{"formula": "InGaZnO4 in a low-density amorphous state at 5.53 g/cm³", "case": "Ga atom (bonded to 4 O at 1.77 to 1.88 Å), defect-free, melt-quenched sample 7", "xc": "LAK on r2SCAN geometries", "remark": "such values missed their lab check; a learned potential made the glass", "⁷¹Ga quadrupole coupling constant (C_Q) [MHz]": -24.2}